Relaxed structures from a DFT study of Be on In's site next to Mg on In's site in InP (F-43m)

They can include metastable forms, forms that only their symmetry keeps from distorting, and reference structures, such as a clean host or a free molecule. Many lattices were held, and may come from another functional. Learned potentials proposed many of the starting structures, and made any amorphous part.

A supercell with the defect (1 Be, 30 In, 1 Mg and 32 P atoms), relaxed in r2SCAN:
64
Lattice="0 0 11.8134 0 11.8135 0 -11.8135 0 0" pbc="T T T"
In -2.973 2.972 0
In -0.007 5.946 0
In -5.865 5.837 0.057
In -0.245 0.257 0.238
P -10.312 7.459 1.418
P -7.377 10.341 1.446
P -10.287 1.476 1.492
P -4.456 1.48 1.465
P -7.399 4.415 1.51
P -1.468 4.434 1.472
P -4.42 7.381 1.483
P -1.499 10.308 1.505
In -5.899 8.883 2.949
In -3.005 0.008 3.002
In -5.95 2.925 2.991
In -0.006 2.959 2.969
In -2.966 5.892 2.96
In -8.859 5.968 2.95
In -11.784 8.859 2.978
In -8.839 11.773 2.977
P -10.313 4.417 4.411
P -4.443 4.419 4.445
P -1.483 7.375 4.422
P -7.41 1.436 4.458
P -1.463 1.473 4.465
P -7.397 7.454 4.475
P -10.342 10.342 4.467
P -4.474 10.337 4.472
Mg -5.82 0.136 5.828
In -8.867 2.918 5.927
In -2.995 2.924 5.949
In -0.062 5.819 5.855
In -5.916 5.928 5.906
In -2.953 8.882 5.893
In -11.747 0.052 5.984
In -8.951 8.844 6.003
P -10.383 7.232 7.337
P -4.461 1.447 7.421
P -7.368 4.421 7.365
P -1.505 4.406 7.409
P -4.476 7.45 7.392
P -1.453 10.341 7.379
P -10.191 1.409 7.522
P -8.044 10.238 8.036
In -11.75 2.945 8.831
In -11.703 8.868 8.756
In -2.98 11.779 8.841
Be -8.845 0.338 8.875
In -5.923 2.943 8.87
In -8.855 5.855 8.855
In -2.949 5.975 8.857
In -6.006 8.846 8.937
P -9.648 10.242 9.646
P -7.509 1.449 10.207
P -1.493 1.486 10.289
P -4.407 4.439 10.32
P -1.417 7.469 10.314
P -4.474 10.35 10.341
P -10.36 4.442 10.358
P -7.338 7.238 10.378
In -5.987 0.066 11.747
In -8.764 8.863 11.701
In -8.839 2.962 11.762
In -2.984 8.869 11.78

A supercell with the defect (1 Be, 30 In, 1 Mg and 32 P atoms), relaxed in HSE06:
64
Lattice="0 0 11.8134 0 11.8135 0 -11.8135 0 0" pbc="T T T"
In -2.979 2.977 0.002
In -5.865 5.838 0.056
In -0.259 0.276 0.254
P -10.313 7.456 1.419
P -7.379 10.341 1.447
P -10.291 1.482 1.497
P -4.458 1.48 1.465
P -7.4 4.414 1.503
P -1.47 4.436 1.472
P -4.42 7.381 1.483
P -1.499 10.311 1.505
In -8.859 5.96 2.95
In -5.9 8.881 2.949
In -3.004 0.007 3.002
In -5.949 2.93 2.986
In -0.006 2.968 2.974
In -2.965 5.893 2.962
In -11.784 8.859 2.977
In -8.841 11.773 2.977
P -7.416 1.449 4.448
P -10.314 4.419 4.418
P -4.442 4.419 4.445
P -1.482 7.377 4.424
P -1.463 1.475 4.463
P -7.398 7.451 4.472
P -10.342 10.342 4.467
P -4.47 10.334 4.467
Mg -5.796 0.166 5.801
In -8.87 2.915 5.934
In -2.986 2.931 5.95
In -0.055 5.826 5.861
In -5.916 5.928 5.907
In -2.953 8.881 5.895
In -11.748 0.052 5.983
In -8.95 8.843 6
P -10.378 7.236 7.34
P -4.451 1.457 7.423
P -7.37 4.421 7.366
P -1.498 4.41 7.409
P -4.475 7.448 7.393
P -1.455 10.343 7.379
P -10.192 1.402 7.524
P -8.049 10.221 8.042
In -11.749 2.942 8.833
In -11.706 8.867 8.751
In -2.98 11.78 8.843
Be -8.848 0.318 8.875
In -5.93 2.937 8.869
In -8.854 5.855 8.857
In -2.95 5.97 8.858
In -6.004 8.842 8.94
P -9.645 10.222 9.643
P -7.513 1.436 10.204
P -1.498 1.492 10.292
P -4.414 4.437 10.319
P -1.419 7.468 10.312
P -4.474 10.349 10.34
P -10.359 4.441 10.358
P -7.338 7.238 10.378
In -5.986 0.062 11.748
In -8.761 8.858 11.704
In -8.839 2.955 11.758
In -0.007 5.946 11.811
In -2.982 8.87 11.78

A supercell with the defect (1 Be, 30 In, 1 Mg and 32 P atoms), relaxed in PBEsol:
64
Lattice="0 0 11.8134 0 11.8135 0 -11.8135 0 0" pbc="T T T"
In -2.974 2.975 0.002
In -5.863 5.839 0.057
In -0.252 0.265 0.244
P -10.312 7.456 1.416
P -7.377 10.341 1.446
P -10.286 1.481 1.495
P -4.458 1.482 1.465
P -7.396 4.414 1.508
P -1.468 4.435 1.473
P -4.419 7.382 1.482
P -1.503 10.308 1.509
In -8.86 5.963 2.948
In -5.898 8.882 2.947
In -3.005 0.01 3.001
In -5.948 2.926 2.992
In -0.008 2.959 2.971
In -2.966 5.892 2.96
In -11.782 8.858 2.975
In -8.842 11.773 2.976
P -10.312 4.415 4.414
P -4.442 4.419 4.446
P -1.482 7.376 4.422
P -7.415 1.442 4.454
P -1.464 1.472 4.467
P -7.396 7.45 4.471
P -10.342 10.342 4.468
P -4.474 10.336 4.469
Mg -5.834 0.127 5.841
In -8.871 2.915 5.931
In -2.992 2.927 5.949
In -0.062 5.819 5.853
In -5.918 5.927 5.906
In -2.952 8.881 5.892
In -11.748 0.05 5.986
In -8.948 8.841 5.998
P -10.381 7.233 7.336
P -4.458 1.455 7.424
P -7.369 4.419 7.366
P -1.502 4.407 7.41
P -4.476 7.449 7.391
P -1.456 10.342 7.379
P -10.186 1.399 7.528
P -8.042 10.234 8.031
In -11.747 2.943 8.832
In -11.701 8.87 8.754
In -2.981 11.782 8.843
Be -8.838 0.328 8.877
In -5.923 2.946 8.874
In -8.854 5.856 8.854
In -2.949 5.977 8.856
In -6.005 8.845 8.936
P -9.646 10.239 9.644
P -7.511 1.447 10.204
P -1.498 1.493 10.287
P -4.407 4.442 10.32
P -1.416 7.471 10.311
P -4.477 10.352 10.34
P -10.359 4.443 10.357
P -7.337 7.239 10.376
In -5.987 0.067 11.749
In -8.763 8.862 11.7
In -8.837 2.962 11.761
In -0.01 5.947 11.811
In -2.983 8.872 11.777

A supercell with the defect (1 Be, 30 In, 1 Mg and 32 P atoms), relaxed in RPBE:
64
Lattice="0 0 11.8134 0 11.8135 0 -11.8135 0 0" pbc="T T T"
In -2.962 2.964 0.005
In -5.866 5.834 0.065
In -0.253 0.241 0.247
P -10.305 7.48 1.394
P -7.373 10.35 1.446
P -10.279 1.466 1.489
P -4.459 1.477 1.467
P -7.398 4.396 1.516
P -1.461 4.436 1.47
P -4.418 7.385 1.485
P -1.533 10.312 1.539
In -8.865 5.97 2.929
In -3.059 0.002 3.05
In -5.949 2.904 3.012
In -0.008 2.949 2.965
In -2.965 5.89 2.958
In -11.78 8.862 2.97
In -5.893 8.892 2.954
In -8.83 11.778 2.99
P -10.313 4.418 4.404
P -4.438 4.413 4.443
P -1.482 7.38 4.418
P -7.386 1.403 4.498
P -1.47 1.466 4.467
P -7.391 7.442 4.456
P -10.343 10.344 4.466
P -4.556 10.366 4.544
In -8.862 2.92 5.916
In -0.07 5.814 5.855
In -5.913 5.925 5.899
In -2.963 8.892 5.874
Mg -6.017 0.004 6.029
In -11.744 0.057 5.987
In -3.016 2.902 5.951
In -8.929 8.842 5.978
P -10.373 7.239 7.327
P -4.5 1.416 7.405
P -7.361 4.419 7.362
P -1.512 4.391 7.411
P -4.461 7.442 7.382
P -1.459 10.348 7.371
P -10.172 1.406 7.521
P -7.974 10.278 7.963
In -11.681 8.898 8.74
In -11.738 2.944 8.829
In -8.845 5.863 8.846
In -2.987 11.787 8.835
Be -8.831 0.366 8.865
In -5.905 2.95 8.872
In -2.934 5.982 8.86
In -5.98 8.847 8.916
P -9.602 10.289 9.596
P -7.51 1.451 10.19
P -1.484 1.481 10.281
P -4.394 4.444 10.326
P -1.397 7.492 10.306
P -4.472 10.354 10.341
P -10.354 4.451 10.353
P -7.326 7.249 10.367
In -5.989 0.075 11.74
In -8.753 8.894 11.676
In -8.84 2.959 11.754
In -0.006 5.953 11.808
In -2.979 8.873 11.78
